DFT results

compound, symmetry, functional, result
CaScZrPt2, I-4m2, r2SCAN, Sc quadrupolar coupling constant C_Q (absolute value) 17.2 MHz; highest Sc NQR frequency 3.68 MHz; principal EFG component V_zz at the Zr site 6.11 ×10²¹ V/m²; zirconium electric field gradient (EFG) asymmetry parameter 0.00; Zr quadrupolar coupling constant C_Q (absolute value) 26.0 MHz; highest Zr NQR frequency 7.80 MHz
In2LaNiRh, "P4/nmm, tetragonal", r2SCAN, Ni quadrupolar coupling constant C_Q (absolute value) 3.38 MHz; highest Ni NQR frequency 1.69 MHz; principal EFG component V_zz at the Rh site 5.40 ×10²¹ V/m²; rhodium electric field gradient (EFG) asymmetry parameter 0.00
AsBaF6Li, "P312, trigonal", r2SCAN, Ba quadrupolar coupling constant C_Q (absolute value) 38.9 MHz; highest Ba NQR frequency 19.4 MHz; principal EFG component V_zz at the As site 0.23 ×10²¹ V/m²; arsenic electric field gradient (EFG) asymmetry parameter 0.00; As quadrupolar coupling constant C_Q (absolute value) 1.76 MHz; highest As NQR frequency 0.881 MHz
CuGeHo3S7, "P6_3, hexagonal", r2SCAN, Ge quadrupolar coupling constant C_Q (absolute value) 8.11 MHz; highest Ge NQR frequency 1.35 MHz
Rh3Ga2Al2, R-3m, r2SCAN, Al quadrupolar coupling constant C_Q (absolute value) 7.16 MHz; highest Al NQR frequency 2.15 MHz
GaTaO4, Pbcn, r2SCAN, Ta quadrupolar coupling constant C_Q (absolute value) 664 MHz; highest Ta NQR frequency 137 MHz
CuRu2Y4Zn, "R-3m, rhombohedral", r2SCAN, Zn quadrupolar coupling constant C_Q (absolute value) 0.604 MHz; highest Zn NQR frequency 0.181 MHz
AlAsO3, R-3, r²SCAN+rVV10, As quadrupolar coupling constant C_Q (absolute value) 210 MHz; highest As NQR frequency 105 MHz; principal EFG component V_zz at the O site 10.9 ×10²¹ V/m²; oxygen electric field gradient (EFG) asymmetry parameter 0.54; O quadrupolar coupling constant C_Q (absolute value) 6.75 MHz; highest O NQR frequency 1.93 MHz
LaRuSi, "P4/nmm, tetragonal", r2SCAN, Ru quadrupolar coupling constant C_Q (absolute value) 49.7 MHz; highest Ru NQR frequency 14.9 MHz; principal EFG component V_zz at the Si site 0.07 ×10²¹ V/m²; silicon electric field gradient (EFG) asymmetry parameter 0.00
ordered Ti3Ga0.5Al0.5, "P-6m2, hexagonal", r2SCAN, Al quadrupolar coupling constant C_Q (absolute value) 0.177 MHz; highest Al NQR frequency 0.053 MHz
CaCrCuS3, "P2_1/m, monoclinic", r2SCAN, Cu quadrupolar coupling constant C_Q (absolute value) 5.85 MHz; highest Cu NQR frequency 3.32 MHz; principal EFG component V_zz at the Cr site -1.79 ×10²¹ V/m²; chromium electric field gradient (EFG) asymmetry parameter 0.65; Cr quadrupolar coupling constant C_Q (absolute value) 6.51 MHz; highest Cr NQR frequency 3.48 MHz
Ag6SbZn, "P-1, triclinic", r2SCAN, Sb quadrupolar coupling constant C_Q (absolute value) 113 MHz; highest Sb NQR frequency 33.4 MHz
Al3CuHf3Pd2, "P-62m, hexagonal", r2SCAN, Pd quadrupolar coupling constant C_Q (absolute value) 110 MHz; highest Pd NQR frequency 32.9 MHz; principal EFG component V_zz at the Cu site 2.48 ×10²¹ V/m²; copper electric field gradient (EFG) asymmetry parameter 0.00; Cu quadrupolar coupling constant C_Q (absolute value) 13.2 MHz; highest Cu NQR frequency 6.60 MHz
Chevrel phase CaMo6S8, -, r2SCAN, Mo quadrupolar coupling constant C_Q (absolute value) 1.55 MHz; highest Mo NQR frequency 0.413 MHz
MnO3V, "Cmcm, orthorhombic", r²SCAN+U, V quadrupolar coupling constant C_Q (absolute value) 9.72 MHz; highest V NQR frequency 2.08 MHz
ordered LaNi2Sb0.5P1.5, "P-4m2, tetragonal", r2SCAN, Sb quadrupolar coupling constant C_Q (absolute value) 341 MHz; highest Sb NQR frequency 102 MHz
HgS4SnTl2, "I-42m, tetragonal", r²SCAN+rVV10, S quadrupolar coupling constant C_Q (absolute value) 17.0 MHz; highest S NQR frequency 9.66 MHz
Al4CuRh2, "P4/mmm, tetragonal", r2SCAN, Al quadrupolar coupling constant C_Q (absolute value) 3.58 MHz; highest Al NQR frequency 1.00 MHz
CsSbTe3Zn, "Cmcm, orthorhombic", r²SCAN+rVV10, Zn quadrupolar coupling constant C_Q (absolute value) 7.09 MHz; highest Zn NQR frequency 2.09 MHz; principal EFG component V_zz at the Sb site 2.56 ×10²¹ V/m²; antimony electric field gradient (EFG) asymmetry parameter 0.16; Sb quadrupolar coupling constant C_Q (absolute value) 33.6 MHz; highest Sb NQR frequency 10.0 MHz
SrNiIn, Pnma, r2SCAN, Ni quadrupolar coupling constant C_Q (absolute value) 6.63 MHz; highest Ni NQR frequency 3.35 MHz; principal EFG component V_zz at the In site -7.48 ×10²¹ V/m²; indium electric field gradient (EFG) asymmetry parameter 0.16; In quadrupolar coupling constant C_Q (absolute value) 140 MHz; highest In NQR frequency 23.2 MHz
Bi2CoZr4, "I4/mcm, tetragonal", r2SCAN, Co quadrupolar coupling constant C_Q (absolute value) 43.0 MHz; highest Co NQR frequency 9.22 MHz; principal EFG component V_zz at the Bi site 13.1 ×10²¹ V/m²; bismuth electric field gradient (EFG) asymmetry parameter 0.56; Bi quadrupolar coupling constant C_Q (absolute value) 133 MHz; highest Bi NQR frequency 21.6 MHz
CrF6MnRb, "P312, trigonal", r²SCAN+U, Mn quadrupolar coupling constant C_Q (absolute value) 21.9 MHz; highest Mn NQR frequency 6.57 MHz; principal EFG component V_zz at the Cr site 0.49 ×10²¹ V/m²; chromium electric field gradient (EFG) asymmetry parameter 0.00; Cr quadrupolar coupling constant C_Q (absolute value) 1.78 MHz; highest Cr NQR frequency 0.891 MHz
GaRh5Zr2, "Pbam, orthorhombic", r2SCAN, Ga quadrupolar coupling constant C_Q (absolute value) 14.2 MHz; highest Ga NQR frequency 7.93 MHz
BaFLaS2, "P4/nmm, tetragonal", r²SCAN+rVV10, La quadrupolar coupling constant C_Q (absolute value) 65.1 MHz; highest La NQR frequency 14.0 MHz; principal EFG component V_zz at the F site 0.81 ×10²¹ V/m²; fluorine electric field gradient (EFG) asymmetry parameter 0.00